Simulation summary

[RPBE] a Ge dangling bond (backed by two Si and one Ge) near the interface of SiO2 on relaxed Si0.5Ge0.5(001), 0.5 Å into the Si0.5Ge0.5 from interface 2, total charge 0, reaction: Ge-H + HCl → Ge-Cl + H2 (remark: one path at one site in one model; not checked against measurements): energy at the top of the reaction barrier, taking the isolated uncharged passivated site plus HCl in vacuum as zero = 2.34 eV, energy of the reaction end point, taking the isolated charge-neutral passivated site plus HCl(g) as zero = 1.27 eV, ΔE(∞), reactants and products each at infinite separation = 0.28 eV
[HISS] threefold-coordinated Si atom with one dangling bond and three O neighbours, near the interface between SiO2 and Si(110), 4.3 Å into the amorphous SiO2 from interface 2, total charge 0, reaction: Si-H + HCl → Si-Cl + H2 (remark: one path at one site in one model; not checked against measurements): energy at the top of the reaction barrier, taking the isolated uncharged passivated site plus HCl in vacuum as zero = 2.35 eV, energy of the reaction end point, taking the isolated charge-neutral passivated site plus HCl(g) as zero = -0.36 eV, ΔE(∞), reactants and products each at infinite separation = -0.48 eV